DFT results

wurtzite-type GaN with boron substituted on 16.7% of the cation sites, stress-free, one quasi-random Ga40B8N48 cell, single domain by LDA (remark: not checked against measurements; functionals disagree widely) → e<sub>33</sub> -1.14 C/m²
wurtzite-type AlN with scandium substituted on 16.7% of the cation sites, (0001) film at +3% biaxial strain, one quasi-random Al40Sc8N48 cell, single domain by LDA (remark: not checked against measurements) → e<sub>33</sub> 3.22 C/m², e<sub>31</sub> -0.67 C/m², e<sub>15</sub> -0.13 C/m², effective thin-film piezoelectric coefficient e<sub>31</sub>,f -2.93 C/m²